- TaWN (P31m): DFT-PBEsol incompressibility 325 GPa
- MgPbS2 (magnesium lead sulfide) (R-3m, #166): PET-OMat-S (machine-learned potential) lowest Γ-point phonon frequency excluding acoustic modes (imaginary reported as negative) 76.74 cm⁻¹